Crystal  Symmetry  Case  Functional  Remark  Result
BAl4PSb4  R3m  -  MACE-MPA-0 (machine-learned potential)  -  elastic constant C44 24.55 GPa; Poisson's ratio (Hill average) 0.318; Vickers hardness (empirical estimate) 3.933 GPa; longitudinal speed of sound in a polycrystal 4.851 km/s; transverse speed of sound in a polycrystal 2.507 km/s; elastic Debye temperature 283.9 K
Y4Ni2ZnGa  R-3m  -  PET-OMat-S (machine-learned potential)  -  elastic constant C44 25.57 GPa; Poisson's ratio (Hill average) 0.341; longitudinal speed of sound in a polycrystal 4.182 km/s; transverse speed of sound in a polycrystal 2.054 km/s; elastic Debye temperature 248.6 K
Sn2BaTe3  P-3m1  P3m1 order with 33% unlike pairs  PET-OMAD-S (machine-learned potential)  -  elastic constant C44 36.38 GPa; highest zone-centre vibration of the computed cell 133.7 cm⁻¹; energy relative to the P-3m1 order with 33% unlike pairs -2.051 meV/atom; Poisson's ratio (Hill average) 0.269; longitudinal speed of sound in a polycrystal 3.254 km/s; transverse speed of sound in a polycrystal 1.829 km/s
In9Ir2Sr  P6/mmm  -  MACE-MPA-0 (machine-learned potential)  -  elastic constant C44 23.86 GPa; Poisson's ratio (Hill average) 0.360; longitudinal speed of sound in a polycrystal 3.037 km/s; transverse speed of sound in a polycrystal 1.421 km/s; elastic Debye temperature 163.0 K
Ba2HfFeO6  Fm-3m  -  PBEsol  -  elastic constant C44 107.9 GPa; largest spin moment on one atom 1.645 μB; Poisson's ratio (Hill average) 0.246; longitudinal speed of sound in a polycrystal 6.402 km/s; transverse speed of sound in a polycrystal 3.717 km/s; elastic Debye temperature 527.8 K
SnZr2Se6  P-31m  -  r²SCAN+D3(BJ)  -  elastic constant C44 8.57 GPa; Poisson's ratio (Hill average) 0.254
AlNb2HfC2  P63/mmc  -  PET-OMAD-S (machine-learned potential)  -  elastic constant C44 138.2 GPa; Poisson's ratio (Hill average) 0.225; longitudinal speed of sound in a polycrystal 6.289 km/s; transverse speed of sound in a polycrystal 3.747 km/s; elastic Debye temperature 516.4 K
Cu3Ba2  R-3m  -  MACE-MPA-0 (machine-learned potential)  -  elastic constant C44 17.35 GPa; Poisson's ratio (Hill average) 0.285; longitudinal speed of sound in a polycrystal 2.894 km/s; transverse speed of sound in a polycrystal 1.587 km/s; elastic Debye temperature 170.3 K
Ti2WZr2C5  R3m  -  PET-OMat-S (machine-learned potential)  -  elastic constant C44 185.4 GPa; Poisson's ratio (Hill average) 0.217; longitudinal speed of sound in a polycrystal 7.945 km/s; transverse speed of sound in a polycrystal 4.775 km/s; elastic Debye temperature 700.1 K
Pb2GaFe5  I4/mmm  -  PET-OMat-S (machine-learned potential)  -  elastic constant C44 41.11 GPa; Poisson's ratio (Hill average) 0.326; longitudinal speed of sound in a polycrystal 3.443 km/s; transverse speed of sound in a polycrystal 1.752 km/s; elastic Debye temperature 234.0 K
CaGeS2  Fd-3m  -  vdW-DF3-opt2  -  elastic constant C44 28.82 GPa; Poisson's ratio (Hill average) 0.235; longitudinal speed of sound in a polycrystal 5.917 km/s; transverse speed of sound in a polycrystal 3.483 km/s; elastic Debye temperature 413.1 K
InRu4Lu5  P4/mmm  -  PET-OMat-S (machine-learned potential)  -  elastic constant C44 41.31 GPa; Poisson's ratio (Hill average) 0.296; longitudinal speed of sound in a polycrystal 3.751 km/s; transverse speed of sound in a polycrystal 2.020 km/s; elastic Debye temperature 248.0 K
Co3IrZr2Si4  P-4m2  -  PET-OMat-S (machine-learned potential)  -  elastic constant C44 83.01 GPa; Poisson's ratio (Hill average) 0.316; longitudinal speed of sound in a polycrystal 6.079 km/s; transverse speed of sound in a polycrystal 3.156 km/s; elastic Debye temperature 435.3 K
Co4Rh  I4/m  -  PET-OMat-S (machine-learned potential)  -  elastic constant C44 126.3 GPa; Poisson's ratio (Hill average) 0.255; longitudinal speed of sound in a polycrystal 5.122 km/s; transverse speed of sound in a polycrystal 2.938 km/s; elastic Debye temperature 428.4 K
Zn6TeS5  P31m  -  Stillinger-Weber (force field)  -  elastic constant C44 26.08 GPa; Poisson's ratio (Hill average) 0.333; longitudinal speed of sound in a polycrystal 5.103 km/s; transverse speed of sound in a polycrystal 2.554 km/s; elastic Debye temperature 307.5 K
Cu2BaGe  P63/mmc  -  SevenNet-l3i5 (machine-learned potential)  -  elastic constant C44 9.55 GPa; Poisson's ratio (Hill average) 0.336; longitudinal speed of sound in a polycrystal 3.592 km/s; transverse speed of sound in a polycrystal 1.785 km/s; elastic Debye temperature 211.5 K
Zn3Hg3S4Te2  P3m1  -  MACE-MPA-0 (machine-learned potential)  -  elastic constant C44 9.79 GPa; Poisson's ratio (Hill average) 0.388; longitudinal speed of sound in a polycrystal 2.928 km/s; transverse speed of sound in a polycrystal 1.255 km/s; elastic Debye temperature 141.6 K
HfTi2Mo2N5  R3m  -  SevenNet-l3i5 (machine-learned potential)  -  elastic constant C44 26.21 GPa; Poisson's ratio (Hill average) 0.434; longitudinal speed of sound in a polycrystal 6.263 km/s; transverse speed of sound in a polycrystal 2.133 km/s; elastic Debye temperature 330.6 K
Ni3PdRh3Fe7  P4mm  -  PET-OMat-S (machine-learned potential)  -  elastic constant C44 121.0 GPa; Poisson's ratio (Hill average) 0.257; longitudinal speed of sound in a polycrystal 5.315 km/s; transverse speed of sound in a polycrystal 3.039 km/s; elastic Debye temperature 435.5 K
V6HfP4  P-6m2  -  MACE-MPA-0 (machine-learned potential)  -  elastic constant C44 133.8 GPa; Poisson's ratio (Hill average) 0.287; longitudinal speed of sound in a polycrystal 7.392 km/s; transverse speed of sound in a polycrystal 4.043 km/s; elastic Debye temperature 563.9 K
Sc4AsTe4  I4/m  -  MACE-MPA-0 (machine-learned potential)  -  elastic constant C44 24.04 GPa; Poisson's ratio (Hill average) 0.223; longitudinal speed of sound in a polycrystal 4.100 km/s; transverse speed of sound in a polycrystal 2.447 km/s; elastic Debye temperature 267.9 K
Re3V4  I4/mmm  -  PET-OMAD-S (machine-learned potential)  -  elastic constant C44 94.85 GPa; Poisson's ratio (Hill average) 0.322; longitudinal speed of sound in a polycrystal 5.425 km/s; transverse speed of sound in a polycrystal 2.778 km/s; elastic Debye temperature 389.0 K
Cu6MnCr  P4/mmm  -  PET-OMat-S (machine-learned potential)  not the ground state  elastic constant C44 66.97 GPa; Poisson's ratio (Hill average) 0.342; longitudinal speed of sound in a polycrystal 4.598 km/s; transverse speed of sound in a polycrystal 2.253 km/s; elastic Debye temperature 323.7 K
YLaCN2O2  P3m1  -  SevenNet-0 (machine-learned potential)  -  elastic constant C44 13.48 GPa; Poisson's ratio (Hill average) 0.393; longitudinal speed of sound in a polycrystal 5.574 km/s; transverse speed of sound in a polycrystal 2.342 km/s; elastic Debye temperature 316.0 K
Cd2Mn  P4/mmm  on the lattice of MnAl2  PET-OMat-S (machine-learned potential)  -  elastic constant C44 119.3 GPa; Poisson's ratio (Hill average) 0.355; longitudinal speed of sound in a polycrystal 6.418 km/s; transverse speed of sound in a polycrystal 3.044 km/s; elastic Debye temperature 404.6 K
Al2AgCo  Fm-3m  -  PBEsol  -  elastic constant C44 81.57 GPa; Poisson's ratio (Hill average) 0.357; longitudinal speed of sound in a polycrystal 5.574 km/s; transverse speed of sound in a polycrystal 2.630 km/s; elastic Debye temperature 370.0 K
MoTa4  R-3m  -  PET-OMat-S (machine-learned potential)  -  elastic constant C44 51.18 GPa; Poisson's ratio (Hill average) 0.390; longitudinal speed of sound in a polycrystal 4.117 km/s; transverse speed of sound in a polycrystal 1.750 km/s; elastic Debye temperature 226.0 K
TaMo6  I4/mmm  -  PET-MAD-S 1.6 (machine-learned potential)  -  elastic constant C44 95.42 GPa; Poisson's ratio (Hill average) 0.262; longitudinal speed of sound in a polycrystal 5.274 km/s; transverse speed of sound in a polycrystal 2.996 km/s; elastic Debye temperature 393.1 K
Zr4C2TeSe  P-6m2  -  SevenNet-l3i5 (machine-learned potential)  -  elastic constant C44 63.73 GPa; Poisson's ratio (Hill average) 0.325; longitudinal speed of sound in a polycrystal 5.761 km/s; transverse speed of sound in a polycrystal 2.932 km/s; elastic Debye temperature 376.4 K
Ta4Nb5  I4/mmm  -  PET-OMAD-S (machine-learned potential)  -  elastic constant C44 19.15 GPa; Poisson's ratio (Hill average) 0.435; longitudinal speed of sound in a polycrystal 3.878 km/s; transverse speed of sound in a polycrystal 1.314 km/s; elastic Debye temperature 171.0 K
W2HfTa  Fm-3m  on the lattice of TaNbW2  vdW-DF2  -  elastic constant C44 74.61 GPa; Poisson's ratio (Hill average) 0.359; longitudinal speed of sound in a polycrystal 4.344 km/s; transverse speed of sound in a polycrystal 2.034 km/s; elastic Debye temperature 260.0 K
InBiOS2  P4/nmm  -  MACE-MPA-0+D3(BJ) (machine-learned potential)  -  elastic constant C44 4.27 GPa; Poisson's ratio (Hill average) 0.390